DFT results

HgZn4TeS4 (P1) by PET-OMAD-S (machine-learned potential) => V/N 22 Å³ per atom
Au1 Ba2 Cu1 (No. 194), uniaxial [1$\bar{1}$00] strain of +1.5% by DFT (r2SCAN) (remark: without LO-TO splitting) => highest phonon wavenumber at q = 0 (without LO–TO splitting) 131 cm^-1